A freestanding sheet of Ge4NH4I was studied in PBE (remark: doubtful), where its electron affinity (EA) equals 3.2 eV. A sheet of In2TeSe was studied in HSE06 (remark: doubtful), where its electron affinity (EA) equals 3.8 eV.